Relaxed structures from a DFT study of these cases:
- a 2-atom Pt cluster on bare TiC(100)
- a single Pt adatom on bare TiC(100)
- a 3-atom Pt cluster on bare TiC(100)
- a 4-atom Pt cluster on bare TiC(100)
- a 5-atom Pt cluster on bare TiC(100)
- a 6-atom Pt cluster on bare TiC(100)

They can include metastable forms and reference structures, such as a clean host or a free molecule. Learned potentials proposed many of the starting structures, and made any amorphous part.

A slab (C52Pt6Ti52), relaxed in PBEsol with the first 52 atoms held:
110
Lattice="11.0156 0 0 0 11.0156 0 0 0 25" pbc="T T F"
C 0 0 2
Ti 2.118 0.424 2
C 4.237 0.847 2
Ti 6.355 1.271 2
C 8.474 1.695 2
Ti 10.592 2.118 2
C 1.695 2.542 2
Ti 3.813 2.966 2
C 5.932 3.389 2
Ti 8.05 3.813 2
C 10.168 4.237 2
Ti 1.271 4.66 2
C 3.389 5.084 2
Ti 5.508 5.508 2
C 7.626 5.932 2
Ti 9.745 6.355 2
C 0.847 6.779 2
Ti 2.966 7.202 2
C 5.084 7.626 2
Ti 7.202 8.05 2
C 9.321 8.474 2
Ti 0.424 8.897 2
C 2.542 9.321 2
Ti 4.66 9.745 2
C 6.779 10.168 2
Ti 8.897 10.592 2
Ti 0 0 4.16
C 2.118 0.424 4.16
Ti 4.237 0.847 4.16
C 6.355 1.271 4.16
Ti 8.474 1.695 4.16
C 10.592 2.118 4.16
Ti 1.695 2.542 4.16
C 3.813 2.966 4.16
Ti 5.932 3.389 4.16
C 8.05 3.813 4.16
Ti 10.168 4.237 4.16
C 1.271 4.66 4.16
Ti 3.389 5.084 4.16
C 5.508 5.508 4.16
Ti 7.626 5.932 4.16
C 9.745 6.355 4.16
Ti 0.847 6.779 4.16
C 2.966 7.202 4.16
Ti 5.084 7.626 4.16
C 7.202 8.05 4.16
Ti 9.321 8.474 4.16
C 0.424 8.897 4.16
Ti 2.542 9.321 4.16
C 4.66 9.745 4.16
Ti 6.779 10.168 4.16
C 8.897 10.592 4.16
C 0.008 0.012 6.298
Ti 2.12 0.426 6.266
C 4.233 0.847 6.284
Ti 6.351 1.268 6.274
C 8.471 1.7 6.309
Ti 10.598 2.123 6.274
C 1.7 2.541 6.283
Ti 3.813 2.963 6.259
C 5.925 3.384 6.293
Ti 8.049 3.81 6.302
C 10.178 4.23 6.296
Ti 1.279 4.66 6.264
C 3.39 5.081 6.282
Ti 5.503 5.503 6.266
C 7.614 5.921 6.292
Ti 9.748 6.346 6.307
C 0.861 6.772 6.295
Ti 2.971 7.202 6.269
C 5.073 7.625 6.292
Ti 7.189 8.052 6.297
C 9.321 8.475 6.282
Ti 0.433 8.899 6.305
C 2.548 9.324 6.296
Ti 4.655 9.746 6.271
C 6.762 10.176 6.297
Ti 8.894 10.601 6.302
Ti 4.222 0.853 8.345
Ti 1.718 2.545 8.343
Ti 3.399 5.071 8.342
Ti 9.316 8.483 8.349
Ti 0.044 0.06 8.387
Ti 8.467 1.694 8.396
Ti 5.877 3.365 8.36
C 8.007 3.772 8.424
Ti 10.244 4.209 8.388
C 1.303 4.643 8.446
C 5.477 5.491 8.446
Ti 7.548 5.919 8.385
C 9.779 6.326 8.385
Ti 0.923 6.745 8.387
Ti 5.045 7.618 8.374
C 7.135 8.035 8.356
C 0.478 8.909 8.384
Ti 2.569 9.332 8.373
Ti 6.71 10.201 8.399
C 8.88 10.648 8.369
C 2.124 0.439 8.46
C 6.315 1.268 8.464
C 10.629 2.126 8.454
C 3.81 2.96 8.453
C 2.981 7.184 8.453
C 4.635 9.758 8.458
Pt 8.332 4.221 10.274
Pt 9.708 6.502 10.331
Pt 7.428 8.072 10.274
Pt 0.141 8.74 10.301
Pt 8.938 10.358 10.284
Pt 9.283 8.441 12.113
